First-principles data

[PW91] niobium selenide (NbSe2), two-dimensional crystal, +0.5% uniaxial strain in its plane, at right angles to a shortest lattice vector: density of states within about 0.2 eV of the Fermi level = 0.918 states/eV per atom